Crystal; Case; Functional; Remark; Average ICOHP of intact back bonds to Ge and Si before modification, for surface Si that bonds to 1 added Cl [eV]; Average ICOHP of intact back bonds to Ge and Si after modification, for surface Si bonded to 1 added Cl [eV]
Si0.5Ge0.5(100)-(2×1), with one H on each dimer atom, after replacing 4.9 H per nm² by Cl; 1.23 nm² cell; r2SCAN+rVV10; "from a provisional projection; one random arrangement of the alloy"; -5.32; -5.27